Computed values

* Tb₂Al in Pnma, No. 62, (013) surface: DFT (r2SCAN) WF 3.56 eV
* ordered MoTe₀.₅Se₁.₅ in P3m1, No. 156: r2SCAN with independent particles and HSE06's gap, at long wavelengths independent-particle birefringence Δn in the long-wavelength limit 0.746, static refractive index in the independent-particle approximation 3.76
* Pt2Ge in I4/mmm, (111) surface: DFT (r2SCAN) surface energy per unit area 1.36 J/m^2
* Sc₂CSb in P6₃/mmc, No. 194, (20-21) surface: DFT (r2SCAN) surface energy per unit area 1.18 J/m^2
* Cd2Ge2AsP3 in C2: phonons at Γ and the response to a field (r2SCAN) static dielectric constant εs (AMSET input) 14.0, effective polar optical phonon energy ħω_po 34 meV
* LiGe3SbTe5 in Cm: DFT (r2SCAN) calculated density 5.80 g/cc, E_compound − E_competing phases 49 meV/atom, E_coh 2.92 eV per atom
* Sr₂TeBr₂ in P-3m1, No. 164: r2SCAN+rVV10 ΔEf -2.24 eV per atom
* NbW₂B₄ in Immm, No. 71, (110) surface: DFT (r2SCAN) surface energy per unit area 2.31 J/m^2
* Ti8C3N4 in C2/m: r2SCAN+rVV10 net magnetic moment μ 0.00 μB/atom
* AcAlO3 in Pm-3m: DFT (r2SCAN) ion-clamped dielectric constant 4.14, lowest optical phonon frequency ω_opt(Γ) 179 1/cm, highest Γ-point phonon frequency including LO–TO splitting 682 1/cm, mean polar phonon frequency 204 1/cm
* ordered Sb₂Te₁.₅S₁.₅ in R3m, No. 160: HSE06+D3 net magnetic moment μ 0.00 μB/atom
* Zr₅N₂ in C2/c, No. 15, (310) surface: DFT (r2SCAN) surface energy per unit area 2.02 J/m^2